First-principles data

According to SevenNet-0+D3(BJ) (machine-learned potential), ordered SnS0.6Se1.4 [P3m1, No. 156] has an incompressibility of 40 GPa.
At the HSE06@PBE level, lithium niobium sulfide (LiNbS3) [C2/m, No. 12] shows a calculated energy gap of 1.31 eV.
At the PBEsol level, Sn2CSe6 [C222, No. 21] shows a calculated energy gap of 0.00 eV.
At the LDA level, a freestanding sheet of indium monoselenide (isotropic in-plane strain of +3%) shows a valence band maximum below the vacuum level of 5.62 eV.
At the LDA level, Sc2S2Se [P-3m1] shows a direction-averaged hole mass mh (harmonic mean) of 1.180 m₀.
At the PBE level, strontium magnesium sulfide (SrMgS2) [R-3m, No. 166] (+2% [11-20] uniaxial strain, lateral dimensions fixed) shows an average distance from each atom to its closest neighbor of 2.760 Å, a minimum first-shell distance around Mg of 2.691 Å and a largest Mg–ligand distance in the first coordination shell of 2.740 Å.
At the PBE+D3(BJ) level, ordered HfS0.4Se1.6 [P-3m1, No. 164] (ε_biax = -1.5% in the (0001) plane) shows a cell volume per atom of 23.1 Å³ per atom.
At the r2SCAN level, TiTa2NbCo8 [R3m] shows a magnetic moment of 0.96 μB/atom.